orthorhombic ZnTi$_{2}$GeS$_{6}$ in Pnma was studied in r2SCAN+rVV10, where its energy above competing phases equals 26 meV/atom and its states at Fermi level equals 0.10 per eV per atom.

monoclinic ZrSe$_{4}$ in P2$_{1}$ was studied in r2SCAN+rVV10, where its formation energy equals -0.98 eV/atom.

Within PBEsol, the (001) surface of LiSi2B in P42/nmc is found to have a surface energy of 1.55 J/m2.

HfCoRhSn in F-43m (double counting: fixed, bands: r2scan, kelvin: 600) was studied in r2SCAN+DMFT at 600 K with a fixed double counting, paramagnetic, where its paramagnet's gap by DMFT equals 0.0 eV, its paramagnet's largest lasting local moment along one axis by DMFT equals 0.88 μB and its largest instantaneous local moment along one axis by DMFT equals 1.51 μB.